Relaxed structures from a DFT study of randomly placed B atoms on N sites in ZrN (Fm-3m); 12.0 per 100 lattice sites, or 24% of the N sites

They can include metastable forms, forms that only their symmetry keeps from distorting, and reference structures, such as a clean host or a free molecule. Many lattices were held, and may come from another functional. Learned potentials proposed many of the starting structures, and made any amorphous part.

A periodic cell (25 B, 79 N and 104 Zr atoms), relaxed in PBEsol with the lattice free:
208
Lattice="6.9411 -9.2518 6.9384 -11.5628 -6.938 -0.0045 4.6214 -6.9391 -11.5585" pbc="T T T"
Zr -2.326 -11.547 -9.268
N -2.318 -9.211 -9.266
N -4.686 -16.217 -9.248
Zr -4.635 -13.883 -9.213
B -2.322 -13.867 -9.248
Zr 0.058 -13.881 -9.2
N -4.623 -11.558 -9.231
Zr 2.33 -11.587 -9.241
B 0.017 -11.548 -9.234
N 2.352 -9.288 -9.236
Zr 4.614 -9.264 -9.24
Zr 0.017 -9.24 -9.23
Zr 2.294 -6.971 -9.221
N 4.615 -7.003 -9.233
N 0.006 -18.555 -6.965
Zr -2.312 -18.501 -6.951
Zr 6.939 -13.878 -6.95
N -6.897 -11.602 -6.953
N 6.918 -11.577 -6.962
Zr -2.296 -9.264 -6.958
N 4.616 -9.272 -6.965
Zr -4.637 -16.191 -6.94
B -2.329 -16.189 -6.948
Zr 0.04 -16.193 -6.933
N 2.37 -16.185 -6.93
N -4.648 -13.857 -6.904
N 0.044 -13.851 -6.911
Zr 2.321 -13.892 -6.935
N 4.629 -13.881 -6.935
Zr -2.297 -13.844 -6.924
Zr -4.613 -11.564 -6.94
Zr 0.007 -11.556 -6.92
N 2.338 -11.598 -6.932
Zr 4.619 -11.569 -6.934
N -2.329 -11.544 -6.918
N -4.597 -9.259 -6.946
Zr 2.302 -9.28 -6.937
N -0.002 -9.23 -6.946
N 2.297 -6.968 -6.917
Zr 0 -6.946 -6.925
Zr 4.609 -6.949 -6.933
Zr 2.318 -4.657 -6.919
N 0.009 -20.832 -4.665
N -2.334 -18.512 -4.694
Zr -0.016 -18.532 -4.666
N -4.647 -16.181 -4.652
Zr 4.632 -13.884 -4.657
N 6.906 -13.857 -4.666
Zr 9.243 -13.859 -4.666
N 4.618 -11.612 -4.673
Zr 6.946 -11.556 -4.654
Zr -6.942 -11.544 -4.659
Zr 0.002 -9.248 -4.656
N -4.664 -6.964 -4.66
N -0.015 -6.95 -4.65
Zr 0.033 -4.653 -4.668
Zr 2.307 -20.794 -4.628
N 2.322 -18.497 -4.646
Zr 4.618 -18.494 -4.641
B 6.93 -18.488 -4.624
Zr -2.347 -16.175 -4.629
B 0.018 -16.19 -4.624
Zr 2.318 -16.203 -4.621
N 4.612 -16.169 -4.618
Zr 6.922 -16.156 -4.638
B 9.249 -16.201 -4.632
Zr -4.615 -13.874 -4.622
Zr 0.003 -13.857 -4.645
N 2.352 -13.891 -4.642
N -2.32 -13.847 -4.618
N -4.609 -11.566 -4.645
Zr -2.302 -11.574 -4.606
N 0.001 -11.569 -4.625
Zr 2.289 -11.586 -4.624
Zr -4.63 -9.265 -4.636
B -2.334 -9.255 -4.635
B 2.325 -9.267 -4.627
Zr 4.642 -9.283 -4.617
N -6.924 -9.195 -4.596
Zr -2.318 -6.926 -4.619
Zr 2.28 -6.92 -4.595
B 4.632 -6.942 -4.623
N 2.336 -4.619 -4.605
Zr -2.308 -18.508 -2.382
N 4.611 -13.919 -2.366
Zr 4.589 -11.571 -2.355
N -6.948 -6.894 -2.363
Zr 0.03 -20.863 -2.334
B 0.039 -18.535 -2.32
Zr 2.326 -18.517 -2.314
B -2.323 -16.159 -2.301
Zr 0.06 -16.193 -2.253
N 2.381 -16.191 -2.298
Zr 4.638 -16.196 -2.33
N 6.906 -16.196 -2.278
Zr -4.656 -16.149 -2.312
B 0.008 -13.854 -2.289
Zr 2.319 -13.882 -2.306
Zr 6.919 -13.901 -2.32
B 9.253 -13.912 -2.322
N -4.646 -13.842 -2.291
Zr -2.35 -13.842 -2.285
B -6.929 -11.551 -2.311
Zr -4.618 -11.554 -2.324
Zr -0.014 -11.56 -2.311
N 2.302 -11.59 -2.337
B 6.911 -11.566 -2.348
N -2.324 -11.549 -2.29
Zr 2.334 -9.252 -2.271
N 4.618 -9.257 -2.294
N -9.233 -9.236 -2.288
Zr -6.944 -9.226 -2.305
N -4.656 -9.247 -2.346
Zr -2.35 -9.232 -2.265
B -0.005 -9.248 -2.288
Zr 4.609 -6.96 -2.278
Zr -4.621 -6.932 -2.344
N -2.327 -6.934 -2.298
Zr -0.004 -6.935 -2.312
N 2.313 -6.936 -2.272
Zr -2.358 -4.615 -2.28
B -0.006 -4.625 -2.292
Zr 2.312 -4.621 -2.294
Zr 0.003 -2.263 -2.266
B -2.287 -18.502 0.018
Zr 0.03 -18.511 0.022
Zr -2.31 -16.162 0.021
Zr 2.321 -16.202 -0.008
N 4.625 -16.215 -0.038
N -4.646 -16.128 0.019
Zr -4.628 -13.876 -0.007
Zr -0.008 -13.859 0.027
N 2.293 -13.913 -0.018
Zr 4.622 -13.905 -0.027
N 6.932 -13.943 -0.027
N -2.339 -13.831 0.043
Zr -6.931 -11.552 0.009
N -4.617 -11.602 -0.005
N -0.05 -11.56 0.028
Zr 2.268 -11.558 -0.043
B 4.599 -11.563 -0.014
Zr 6.939 -11.56 -0.003
Zr -2.322 -11.538 0.001
Zr -9.241 -9.281 -0.001
N -6.953 -9.266 -0.038
Zr -4.623 -9.29 -0.036
N -2.292 -9.261 0.028
Zr 0.007 -9.253 0.027
Zr 4.621 -9.254 -0.006
N 2.32 -9.218 0.031
B -4.599 -6.952 -0.029
Zr -2.28 -6.96 -0.003
B -9.261 -6.937 -0.012
Zr -6.931 -6.938 -0.038
N 0.03 -6.941 0.04
Zr 2.32 -6.941 0.004
N 4.634 -6.928 0.039
N -2.271 -4.657 0.027
N 2.319 -4.654 0.029
N -6.97 -4.593 -0.032
Zr -4.625 -4.63 -0.035
Zr 0.008 -4.638 0.027
Zr -2.28 -2.351 -0.005
N 0.029 -2.336 0.047
Zr -0.008 -0.011 0
N 0.036 -16.168 0.061
Zr -2.285 -18.502 2.345
Zr -4.624 -16.172 2.31
Zr -0.005 -16.179 2.309
N -2.302 -16.135 2.325
N -4.629 -13.872 2.306
Zr -2.337 -13.857 2.32
N -0.056 -13.88 2.347
Zr 2.275 -13.901 2.301
B 4.609 -13.886 2.31
N -6.951 -11.613 2.314
Zr -4.646 -11.573 2.3
N -2.327 -11.583 2.316
Zr -0.022 -11.551 2.323
B 2.275 -11.551 2.309
B 6.957 -11.542 2.336
Zr -6.975 -9.282 2.259
B -4.602 -9.28 2.298
Zr -2.29 -9.261 2.319
N 0.018 -9.23 2.343
Zr 2.321 -9.223 2.318
N 4.631 -9.193 2.302
N -2.235 -6.946 2.329
Zr 0.032 -6.944 2.337
N 2.326 -6.912 2.306
Zr 4.618 -6.941 2.31
N 0.04 -4.637 2.347
Zr 2.338 -4.623 2.305
Zr 4.623 -11.515 2.363
Zr -2.315 -16.184 4.617
N -4.625 -16.147 4.605
Zr -4.626 -13.886 4.622
N -2.323 -13.854 4.612
N 2.267 -13.891 4.596
Zr -0.013 -13.844 4.645
N -0.042 -11.562 4.623
Zr -2.326 -11.544 4.626
Zr 2.307 -11.55 4.621
Zr 0.023 -9.265 4.64
Zr 4.612 -9.265 4.619
N 2.314 -9.215 4.609
N 4.633 -6.949 4.584
N 4.624 -11.556 4.657

A periodic cell (25 B, 79 N and 104 Zr atoms), relaxed in PBEsol with the lattice free:
208
Lattice="-11.5681 0.0026 -6.9395 -4.6238 9.2496 9.2434 4.62 9.2483 -9.2441" pbc="T T T"
N -6.973 9.246 -13.855
Zr -4.664 9.191 -13.872
Zr -4.628 6.922 -11.553
N -9.231 9.222 -11.566
Zr -6.941 9.244 -11.553
N -6.959 6.935 -11.548
B -4.643 9.227 -11.526
Zr -2.268 9.191 -11.536
N 0.057 9.249 -11.547
N -6.981 11.533 -11.542
Zr -4.663 11.587 -11.523
B -9.267 13.86 -11.542
Zr -9.253 4.635 -9.267
B -6.947 4.643 -9.256
N -9.22 6.94 -9.258
Zr -2.32 6.917 -9.256
Zr -6.926 6.955 -9.257
Zr -9.243 9.241 -9.27
N -2.315 9.203 -9.258
Zr -0.02 9.241 -9.258
N 2.291 9.263 -9.267
N -4.636 6.954 -9.241
N -6.931 9.281 -9.227
Zr -4.607 9.255 -9.237
Zr -2.313 11.532 -9.246
N -9.218 11.565 -9.237
Zr -6.949 11.57 -9.246
N -4.687 11.567 -9.208
Zr -9.28 13.89 -9.243
N -6.962 13.856 -9.211
Zr -9.243 2.34 -6.971
N -6.922 2.332 -6.965
N -11.536 6.893 -6.963
B -2.335 6.903 -6.956
Zr -9.265 6.965 -6.954
N -6.965 6.958 -6.965
Zr -2.383 9.242 -6.968
B 0.015 9.249 -6.95
N -9.222 9.251 -6.966
N 2.344 11.522 -6.957
Zr -11.547 4.631 -6.942
Zr -6.949 4.627 -6.948
N -4.658 4.626 -6.91
Zr -2.346 4.577 -6.942
N -9.261 4.671 -6.947
Zr -4.652 6.93 -6.932
Zr 0.036 6.922 -6.923
N 2.346 6.93 -6.913
Zr -11.567 9.241 -6.94
N -4.707 9.248 -6.925
Zr 2.325 9.231 -6.931
Zr -6.952 9.265 -6.942
Zr -9.293 11.533 -6.947
N -11.569 11.583 -6.925
N -6.986 11.562 -6.944
Zr -4.663 11.565 -6.913
B -2.346 11.578 -6.935
Zr 0.029 11.573 -6.931
N -9.252 13.824 -6.919
Zr -6.962 13.855 -6.922
N -4.701 13.873 -6.939
Zr -2.377 13.936 -6.891
N -6.928 16.139 -6.946
Zr -9.236 16.16 -6.931
Zr -6.891 2.335 -4.676
N -11.527 4.588 -4.664
N -6.912 4.672 -4.661
Zr -11.525 6.899 -4.667
N -9.216 6.931 -4.69
Zr -6.934 6.959 -4.654
Zr -9.247 9.264 -4.653
N -6.93 9.265 -4.66
N -9.252 11.593 -4.674
Zr -11.55 2.296 -4.625
B -9.258 2.333 -4.639
N -4.567 2.365 -4.622
Zr -9.234 4.622 -4.625
Zr -4.613 4.644 -4.627
N -2.329 4.572 -4.613
Zr 0.004 4.615 -4.608
N -4.657 6.918 -4.641
Zr -2.302 6.888 -4.631
N 0.048 6.904 -4.61
Zr 2.303 6.921 -4.619
Zr -4.625 9.237 -4.601
B -2.332 9.246 -4.613
Zr 0.017 9.241 -4.614
B -11.572 9.267 -4.643
Zr -6.958 11.545 -4.631
Zr -11.573 11.572 -4.629
N -4.689 11.558 -4.615
Zr -2.312 11.597 -4.617
N 0.017 11.584 -4.61
Zr 2.289 11.553 -4.617
N -6.965 13.834 -4.627
N -11.539 13.887 -4.641
Zr -9.261 13.868 -4.625
Zr -4.649 13.866 -4.614
N -2.347 13.918 -4.574
Zr -0.042 13.885 -4.596
N -9.283 16.115 -4.611
Zr -11.565 16.198 -4.612
Zr -6.979 16.154 -4.626
B -4.629 16.172 -4.622
N -4.589 4.603 -2.354
B -6.915 2.298 -2.321
Zr -4.602 2.304 -2.317
N -2.276 2.285 -2.308
Zr 0.01 2.29 -2.317
Zr -11.552 4.596 -2.322
N -9.259 4.628 -2.312
Zr -6.924 4.616 -2.345
Zr -2.308 4.591 -2.319
N -0.007 4.568 -2.28
B -11.576 6.926 -2.304
Zr -9.265 6.914 -2.322
Zr -4.63 6.944 -2.311
B -2.304 6.903 -2.299
Zr 0.049 6.898 -2.325
B -6.938 6.958 -2.329
B 0.025 9.249 -2.297
Zr -11.615 9.299 -2.286
B -9.254 9.262 -2.322
Zr -6.936 9.295 -2.318
N -4.657 9.273 -2.281
Zr -2.356 9.26 -2.258
N -11.607 11.609 -2.336
Zr -9.278 11.583 -2.349
N -6.944 11.604 -2.323
Zr -4.641 11.565 -2.314
B -2.325 11.607 -2.281
Zr 0.034 11.599 -2.311
N -13.87 13.878 -2.323
Zr -11.571 13.887 -2.329
N -9.246 13.881 -2.343
Zr -6.947 13.863 -2.331
N -4.651 13.878 -2.318
Zr -2.317 13.911 -2.291
N -0.01 13.906 -2.29
N -6.941 16.129 -2.303
Zr -4.628 16.183 -2.306
N -2.327 16.208 -2.302
Zr -0.004 16.209 -2.309
Zr -0.018 0.025 0.003
N -4.574 2.301 -0.033
Zr -2.322 2.3 -0.001
N -0.027 2.347 -0.018
Zr -9.257 4.624 -0.005
B -6.947 4.642 -0.005
Zr -4.603 4.644 -0.038
N -2.265 4.579 -0.039
N -13.884 6.933 0.016
Zr -11.585 6.93 0.002
N -9.28 6.914 0.015
Zr -2.296 6.942 0.011
Zr -6.946 6.963 0.03
N -4.63 6.975 0.001
Zr -13.888 9.242 -0.009
N -11.583 9.225 0.007
Zr -9.267 9.229 0.006
Zr -4.621 9.246 -0.01
N -6.909 9.279 0.034
N -2.353 9.273 0.029
Zr -11.596 11.547 -0.015
N -4.617 11.547 0.005
N -13.914 11.573 -0.043
B -9.25 11.568 -0.005
Zr -6.935 11.577 -0.003
Zr -2.295 11.566 0.027
Zr -9.226 13.897 -0.011
N -6.914 13.863 -0.046
Zr -4.62 13.873 -0.014
N -2.31 13.879 0.011
Zr -0.005 13.874 0.005
N -4.635 16.175 -0.02
Zr -2.328 16.195 0.01
B -0.019 16.18 0.007
B -4.629 4.641 2.306
Zr -2.274 4.588 2.269
Zr -9.279 6.941 2.305
B -2.316 6.949 2.306
N -6.968 7.005 2.338
Zr -4.654 6.966 2.296
B -13.885 9.251 2.281
Zr -11.537 9.255 2.283
N -9.215 9.251 2.305
Zr -6.958 9.265 2.315
N -4.677 9.267 2.308
Zr -2.348 9.282 2.314
N -6.938 11.531 2.309
Zr -9.26 11.554 2.305
Zr -4.625 11.562 2.315
N -2.311 11.592 2.33
B -4.616 13.853 2.308
Zr -2.296 13.89 2.314
Zr -6.943 6.965 4.637
N -4.656 6.98 4.632
B -11.547 9.235 4.603
Zr -9.221 9.276 4.616
N -6.908 9.268 4.618
Zr -4.627 9.266 4.621
N -2.368 9.312 4.631
N -4.62 11.549 4.637
Zr -6.911 11.555 4.616
Zr -2.331 11.585 4.616
Zr -2.353 6.978 4.656
Zr -6.929 9.24 6.934
N -4.642 9.268 6.906

A periodic cell (25 B, 79 N and 104 Zr atoms), relaxed in PBEsol with the lattice free:
208
Lattice="-0.0022 -9.2505 9.2496 -4.6246 9.2441 9.2442 -13.8818 -2.3148 -2.3111" pbc="T T T"
Zr -13.874 -2.315 -2.292
Zr -13.872 -4.628 0.006
N -13.858 -2.333 0.005
Zr -11.576 -2.322 0.021
N -9.292 -2.325 0.01
Zr -6.936 -2.283 -0.02
Zr -13.889 -0.023 0.019
N -11.566 -0.044 0.013
Zr -9.267 -0.014 0.016
Zr -4.634 -0.004 0.005
N -2.293 -0.038 0.033
N -13.901 -4.614 2.308
Zr -11.575 -4.601 2.296
N -9.294 -4.598 2.312
Zr -13.877 -2.321 2.302
N -11.588 -2.291 2.302
Zr -9.259 -2.301 2.326
B -6.953 -2.314 2.306
Zr -4.611 -2.337 2.311
N -2.284 -2.335 2.31
N -13.868 -0.03 2.333
Zr -11.582 -0.005 2.312
N -9.314 -0.006 2.313
Zr -6.986 0.038 2.271
B -4.611 0.003 2.315
Zr -2.293 -0.018 2.324
B -16.179 2.293 2.325
Zr -13.861 2.288 2.306
N -11.557 2.289 2.339
Zr -9.248 2.294 2.322
N -2.315 2.276 2.327
N -13.887 -6.921 4.611
Zr -11.585 -6.924 4.633
N -9.276 -6.888 4.624
Zr -13.88 -4.627 4.6
N -11.596 -4.609 4.606
Zr -9.288 -4.62 4.616
B -6.948 -4.632 4.646
Zr -4.617 -4.623 4.633
N -2.312 -4.591 4.596
Zr -0.012 -4.619 4.624
N -13.882 -2.324 4.596
Zr -11.593 -2.311 4.598
N -9.296 -2.317 4.639
N -4.579 -2.327 4.63
Zr -2.311 -2.308 4.6
N -16.165 -0.036 4.609
Zr -13.888 -0.02 4.607
N -11.588 -0.007 4.62
Zr -9.272 -0.014 4.611
B -6.947 -0.005 4.634
N -2.278 -0.036 4.635
Zr -16.189 2.299 4.63
N -13.851 2.278 4.624
Zr -11.577 2.279 4.613
N -9.306 2.304 4.609
Zr -6.931 2.299 4.592
N -4.593 2.306 4.598
Zr -2.3 2.274 4.616
Zr -13.903 4.595 4.628
N -11.586 4.56 4.627
Zr -9.267 4.608 4.625
Zr -4.623 4.625 4.632
Zr -6.937 -2.308 4.655
Zr -4.595 0.002 4.655
N -16.215 4.638 4.651
B -13.881 -9.259 6.943
Zr -13.852 -6.916 6.936
N -11.55 -6.938 6.932
Zr -9.244 -6.932 6.927
Zr -4.634 -6.913 6.94
N -2.324 -6.915 6.924
Zr -0.015 -6.918 6.943
N -13.835 -4.606 6.872
Zr -11.552 -4.629 6.917
N -9.255 -4.613 6.919
N -4.625 -4.614 6.926
Zr -2.311 -4.621 6.926
N -16.17 -2.308 6.896
Zr -13.856 -2.314 6.91
N -11.541 -2.306 6.897
Zr -9.25 -2.324 6.914
Zr -4.624 -2.312 6.924
N -2.3 -2.301 6.879
Zr -16.153 -0.031 6.932
N -13.833 -0.006 6.888
Zr -11.558 -0.014 6.922
N -9.284 -0.041 6.906
N -4.58 -0.015 6.947
Zr -2.287 -0.005 6.929
B -16.185 2.322 6.935
Zr -13.871 2.311 6.931
N -11.581 2.283 6.892
Zr -9.265 2.292 6.906
B -6.93 2.313 6.935
Zr -4.593 2.318 6.899
Zr -16.199 4.644 6.95
N -13.883 4.622 6.941
Zr -11.572 4.623 6.932
N -9.276 4.621 6.915
N -4.622 4.66 6.941
Zr -13.873 6.932 6.946
N -11.568 6.904 6.924
Zr -9.256 6.916 6.928
Zr -4.623 6.93 6.944
N -9.283 -9.258 6.981
Zr -11.574 -9.235 6.95
Zr -6.979 -9.246 6.958
N -6.944 -6.924 6.951
Zr -6.942 -4.632 6.952
N -6.952 -2.343 6.974
Zr -6.931 -0.03 6.966
Zr -6.942 4.634 6.976
N -6.917 6.942 6.972
N -16.191 6.951 6.963
N -6.962 -9.225 9.235
Zr -2.342 -6.978 9.249
B -9.25 -6.948 9.249
Zr -6.937 -6.942 9.237
Zr -13.882 -4.683 9.244
B -11.556 -4.64 9.241
Zr -9.236 -4.617 9.249
B -2.309 -4.636 9.226
Zr -16.209 -2.294 9.244
B -13.876 -2.322 9.218
Zr -11.542 -2.304 9.246
N -9.232 -2.324 9.214
B -4.628 -2.316 9.245
Zr -2.257 -2.28 9.205
N -16.214 0.006 9.249
Zr -13.903 0.023 9.209
N -11.567 -0.01 9.172
Zr -9.239 -0.028 9.206
N -6.924 -0.033 9.248
Zr -4.609 -0.002 9.247
Zr -16.21 2.323 9.25
N -13.893 2.337 9.225
Zr -11.591 2.278 9.246
B -9.266 2.311 9.243
Zr -13.912 4.618 9.245
B -11.584 4.618 9.22
Zr -9.237 4.642 9.24
N -16.206 4.65 9.245
Zr -4.65 4.655 9.245
N -9.225 6.939 9.228
N -4.641 6.948 9.245
N -13.879 -6.987 9.269
Zr -11.593 -6.985 9.257
N -4.647 -6.948 9.25
Zr -4.641 -4.651 9.252
N -6.942 -4.628 9.25
Zr -6.931 -2.309 9.272
Zr -6.938 2.305 9.283
B -4.605 2.316 9.254
N -6.94 4.673 9.29
Zr -6.941 6.946 9.257
N -6.939 -6.896 11.527
Zr -6.94 -4.624 11.548
B -13.899 0.001 11.547
Zr -11.578 -0.019 11.498
B -9.241 -0.018 11.539
Zr -6.909 0.006 11.53
Zr -11.569 4.597 11.546
Zr -4.621 -6.927 11.567
N -13.856 -4.678 11.59
Zr -2.317 -4.678 11.55
Zr -16.194 -4.603 11.593
Zr -11.571 -4.647 11.56
N -9.256 -4.644 11.576
N -4.656 -4.635 11.565
Zr -13.872 -2.369 11.554
N -11.542 -2.365 11.554
N -16.218 -2.31 11.587
Zr -9.263 -2.339 11.567
N -6.953 -2.33 11.553
Zr -4.647 -2.31 11.613
B -2.324 -2.316 11.565
Zr -16.218 -0.025 11.563
N -4.619 0.022 11.579
B -16.211 2.321 11.563
Zr -13.852 2.341 11.552
N -11.564 2.3 11.554
Zr -9.264 2.337 11.591
N -6.926 2.348 11.599
Zr -4.614 2.328 11.577
N -9.204 4.619 11.573
Zr -6.935 4.621 11.552
N -4.655 4.636 11.569
B -6.956 -4.619 13.871
N -9.251 -2.369 13.873
Zr -16.204 -2.307 13.885
B -13.897 -2.345 13.894
Zr -11.542 -2.349 13.856
Zr -6.943 -2.309 13.885
N -4.628 -2.298 13.927
N -16.235 -0.003 13.891
Zr -13.937 0.039 13.908
B -11.588 -0.016 13.871
Zr -9.26 -0.007 13.869
B -6.921 0.01 13.879
Zr -4.621 -0.001 13.878
Zr -11.574 2.294 13.866
Zr -6.95 2.322 13.882
N -4.652 2.322 13.879
N -9.243 2.352 13.893
B -9.254 -0.008 16.2
Zr -6.914 0.015 16.227
N -4.611 -0.017 16.199
